DFT results

1. Sr2In3GaO8 (R-3m): r²SCANh energy of mixing from SrIn2O4 and SrGa2O4 in the Fd-3m structure 7.484 meV/atom